Computed values

The (001) surface of YPd5Hg2 (I4/mmm) was studied in r2SCAN meta-GGA, where its surface energy γ equals 1.0 J m-2.
Within r²SCAN+rVV10, InMgAsTe (P3m1) is found to have a formation enthalpy of -0.6 eV per atom.
PaCu₂CsSe₄ (C2/m) (elements: metals) was studied in r2SCAN meta-GGA (remark: another defect is cheaper), where its formation energy of the most stable exchange antisite pair equals 2.62 eV.
Within HSE06 hybrid DFT, CaN₈ (Im3̄m) is found to have a computed band gap of 0.0 eV.
PrSiC6 (P6/mmm) was studied in r²SCAN+rVV10 (remark: 4f moments left out), where its net magnetization equals 0.0 μB per atom.
Be₇Zn₇CuTlS₁₆ (Cm) was studied in r2SCAN meta-GGA, where its B0 equals 82 GPa.
Within the study of doping limits (r²SCAN+rVV10, against HSE06's band edges), InGa3Sb2As2 (P21) is found to have a p-type pinning level E_pin − E_VBM of -0.80 eV and an n-type Fermi-level limit below EC of -0.33 eV.
Cu₄MgY (F4̄3m) was studied in r2SCAN meta-GGA, where its formation enthalpy equals -0.2 eV per atom.
SnHf₂O₅ (P2₁/c) was studied in r2SCAN meta-GGA, where its G equals 40 GPa and its elastic modulus (E) equals 95 GPa.
Within r2SCAN meta-GGA, ReCoB (Pnma) is found to have a computed band gap of 0.0 eV.
cadmium chloride hydroxide (P3̄m1) was studied in HSE06+D3, where its computed minimum direct energy gap equals 3.50 eV and its density ρ equals 4.56 g/cm^3.
Within r2SCAN meta-GGA, PtNiCs₄As₄ (C2/m) is found to have a density ρ of 5.40 g/cm^3, an energy above the convex hull of competing phases of -3 meV/atom and a cohesive energy (E_coh) of 3.06 eV per atom.